formula	space group	functional	absorption of a small sphere in water (400 to 700 nm) [μm²/μm³]	absorption of a small sphere in water (700 to 1350 nm) [μm²/μm³]
TaNb6In	Pm-3	r2SCAN meta-GGA	13	3.3
BaAuZn2	Cmcm	r2SCAN meta-GGA	23	5.7
Mg4Pt2Cu	R-3m	r2SCAN meta-GGA	22	3.2
Sr2Ir3AgSn4	P-4m2	r2SCAN meta-GGA	28	5.5